## Mg2Rh, (110)-oriented slab, thickness ≈ 11 Å, In substituted for the outermost Mg
rMS-RPBEl results
density of electronic states g(E) within roughly 0.2 eV on either side of the Fermi level: 0.498 states/eV per atom

## TiVWMn in F-43m, (110) slab, 6.4 Å thick layer
DFT-HSE06 results
density of electronic states g(E) within roughly 0.2 eV on either side of the Fermi level: 0.857 states/eV per atom

## Pt4Pd3Sb in I4/mmm, (100) slab, 7.9 Å thick layer
DFT-r2SCAN results
density of electronic states g(E) within roughly 0.2 eV on either side of the Fermi level: 1.071 states/eV per atom

## Au7Cu2 in P-62m, (10-10) slab, 13.3 Å thick layer
DFT-HSE06 results
density of electronic states g(E) within roughly 0.2 eV on either side of the Fermi level: 0.268 states/eV per atom

## CaY3 in P6_3/mmc, (0001) slab, 11.4 Å thick layer
DFT-r2SCAN results
density of electronic states g(E) within roughly 0.2 eV on either side of the Fermi level: 2.667 states/eV per atom

## MnAlSi in P4/nmm
DFT-r2SCAN results
density of electronic states g(E) within roughly 0.2 eV on either side of the Fermi level: 0.381 states/eV per atom
spin polarization ratio near the Fermi energy: -9.05 %
maximum spin magnetic moment on a single atom: 1.982 Bohr magnetons

## ScHfSn in P4/nmm, (100) slab, 6.3 Å thick layer
r2SCAN+SOC results
density of electronic states g(E) within roughly 0.2 eV on either side of the Fermi level: 1.148 states/eV per atom

## YPtSn in P-62m, (10-10) surface, 12.9 Å film
r2SCAN+SOC results
density of electronic states g(E) within roughly 0.2 eV on either side of the Fermi level: 0.473 states/eV per atom

## Sc4In2O in I4/mmm, (001) slab, 7.5 Å thick layer
DFT-PBEsol results
density of electronic states g(E) within roughly 0.2 eV on either side of the Fermi level: 0.600 states/eV per atom

## Au3SnBi3 in R-3, (0001) slab, 11.3 Å thick layer
DFT (LDA) results
remark: doubtful
density of electronic states g(E) within roughly 0.2 eV on either side of the Fermi level: 0.508 states/eV per atom

## NaCl-type GaTe, (001) slab, 17.4 Å thick layer
DFT-PBEsol results
density of electronic states g(E) within roughly 0.2 eV on either side of the Fermi level: 0.410 states/eV per atom

## Cr3N2, (0001) film, about 7 Å thick, with C for the outermost N
DFT-HSE06 results
density of electronic states g(E) within roughly 0.2 eV on either side of the Fermi level: 0.362 states/eV per atom

## MnCoGe in P6_3/mmc, (10-10) slab, 3.5 Å thick layer
PBEsol+SOC results
density of electronic states g(E) within roughly 0.2 eV on either side of the Fermi level: 1.053 states/eV per atom
maximum spin magnetic moment on a single atom: 2.907 Bohr magnetons
largest absolute orbital contribution to an atom's magnetic moment: 0.062 Bohr magnetons

## Ti5In2Sn in I4/mmm, (100) slab, 6.2 Å thick layer
DFT-HSE06 results
density of electronic states g(E) within roughly 0.2 eV on either side of the Fermi level: 0.821 states/eV per atom

## Ag5Al2 in I4/mmm, (110) slab, 10.8 Å thick layer
DFT-PBEsol results
density of electronic states g(E) within roughly 0.2 eV on either side of the Fermi level: 0.320 states/eV per atom

## LiMoOsAl in F-43m, (110) slab, 8.5 Å thick layer
MS-PBEl results
density of electronic states g(E) within roughly 0.2 eV on either side of the Fermi level: 0.678 states/eV per atom

## Ti2VSi2Ge in Cmmm, (010) surface, 4.3 Å film
r2SCAN+rVV10 results
density of electronic states g(E) within roughly 0.2 eV on either side of the Fermi level: 0.611 states/eV per atom

## Ir3Ni7 in C2/m, (110) surface, 10.4 Å film
DFT-r2SCAN results
density of electronic states g(E) within roughly 0.2 eV on either side of the Fermi level: 1.767 states/eV per atom

## SrMnRhGe2 in I-4m2, (100) slab, 6.2 Å thick layer
DFT-PBEsol results
density of electronic states g(E) within roughly 0.2 eV on either side of the Fermi level: 0.522 states/eV per atom
spin polarization ratio near the Fermi energy: 1.18 %
maximum spin magnetic moment on a single atom: 3.251 Bohr magnetons

## SrAg2Zn in R3m
rev-vdW-DF2 results
density of electronic states g(E) within roughly 0.2 eV on either side of the Fermi level: 0.433 states/eV per atom
⟨vF⟩: 7.581 10⁵ m/s

## Ru2CoNi2Al5 in P4mm, (110) slab, 8.3 Å thick layer
r2SCAN+rVV10 results
density of electronic states g(E) within roughly 0.2 eV on either side of the Fermi level: 0.492 states/eV per atom

## NpS2 in P4/nmm, (001) surface, 22.4 Å film
DFT-PBEsol results
density of electronic states g(E) within roughly 0.2 eV on either side of the Fermi level: 1.890 states/eV per atom
spin polarization ratio near the Fermi energy: 84.67 %
maximum spin magnetic moment on a single atom: 3.550 Bohr magnetons

## BaPt4Si4 in I4/m, (100) slab, 12.7 Å thick layer
DFT-r2SCAN results
density of electronic states g(E) within roughly 0.2 eV on either side of the Fermi level: 0.329 states/eV per atom

## Au5Cu in P-62m, (10-10) slab, 8.5 Å thick layer
DFT-HSE06 results
remark: doubtful
density of electronic states g(E) within roughly 0.2 eV on either side of the Fermi level: 0.222 states/eV per atom

## ScGeTe in P4/nmm, (100) slab, 5.7 Å thick layer
DFT-HSE06 results
remark: doubtful
density of electronic states g(E) within roughly 0.2 eV on either side of the Fermi level: 0.406 states/eV per atom

## NbSiC2 in Pmn2_1
r2SCAN+D3(BJ)-ATM results
density of electronic states g(E) within roughly 0.2 eV on either side of the Fermi level: 0.435 states/eV per atom

## TaW2B4 in Immm, (010) surface, 8.0 Å film
rev-vdW-DF2 results
density of electronic states g(E) within roughly 0.2 eV on either side of the Fermi level: 0.475 states/eV per atom

## Mg6CuZn in I4/mmm, (100) slab, 11.0 Å thick layer
DFT-r2SCAN results
remark: doubtful
density of electronic states g(E) within roughly 0.2 eV on either side of the Fermi level: 0.414 states/eV per atom

## MoIr5 in C2/m, (010) surface, 5.8 Å film
DFT-r2SCAN results
density of electronic states g(E) within roughly 0.2 eV on either side of the Fermi level: 1.116 states/eV per atom

## Y3Ni2AuIn3 in P-62m, (10-10) surface, 6.5 Å film
AM05 results
remark: doubtful
density of electronic states g(E) within roughly 0.2 eV on either side of the Fermi level: 0.913 states/eV per atom

## LuNiAl2 in Cmcm, (001) slab, 10.2 Å thick layer
DFT-PBEsol results
density of electronic states g(E) within roughly 0.2 eV on either side of the Fermi level: 0.638 states/eV per atom

## FeCoPd2 in I4/mmm, (100) slab, 5.6 Å thick layer
DFT-HSE06 results
remark: doubtful: the cells may be in different spin or electronic states, so their differences needn't come from the stated change
density of electronic states g(E) within roughly 0.2 eV on either side of the Fermi level: 0.306 states/eV per atom
spin polarization ratio near the Fermi energy: -17.71 %